Task: estimate the PBE0@PBE result for the (110) surface of ZrSiO4 (I41/amd) (7.0 Å film).
Answer: ionisation energy 9.4 eV

Q: What does GGA-PBE give for a 2D form of NbS4W?
A: The DOS within ~0.4 eV of EF is 0.431 states/eV per atom.

Task: estimate the r²SCAN result for Al7Ga (No. 65).
Answer: DOS within ~0.4 eV of EF 0.358 states/eV per atom

Task: estimate the LDA (VWN) result for the (111) surface of La3Ga (Pm-3m) (8.6 Å film).
Answer: DOS within ~0.2 eV of EF 1.344 states/eV per atom

Q: What does r²SCAN give for TiAl (C2/m)?
A: The DOS within ~0.4 eV of EF is 0.606 states/eV per atom.

Q: What does GGA-PBE give for GeHfO8SiZr (No. 82)?
A: The volume is 10 Å³ per atom.

Task: estimate the r²SCAN result for Vac_{O}^{0} (1-fold site) in MoO5P (No. 85) (cell size N_atoms = 28).
Answer: total spin magnetic moment of the cell 6.001 μ_B and largest local spin magnetic moment μ_spin 2.222 μ_B

Q: What does GGA-PBEsol give for Sb_{S} (site 2 of 3) in CdS3Se3Zn5 (No. 156) (1/9 substitution) (remark: doubtful: the moment doesn't fit the electron count, so bands are partly filled on this k-mesh)?
A: The calculated largest gap near EF is 0.649 eV and the calculated electronic gap between occupied and empty levels is 0.000 eV.

Q: What does PW91 give for the Al2GaLi3O6 (10-10) surface (No. 157) (9.3 Å slab)?
A: The conduction band minimum below the vacuum level is 4.0 eV.

Task: estimate the GGA-PBEsol result for a neutral Ti vacancy (next to 3 C and 3 N) in Ti4CN3 (R-3m) (32-atom cell, from the pure elements).
Answer: formation energy 5.9 eV

Task: estimate the r²SCAN result for the (11-20) surface of LuThAl6 (P-6m2) (6.3 Å film).
Answer: work function Φ 3.8 eV

Q: What does PET-MAD-S 1.6+D3(BJ) (machine-learned potential) give for AlGa3N2P2 (No. 8)?
A: The minimum optical phonon frequency ω_min at the Γ point (imaginary modes negative) is 112.0 1/cm.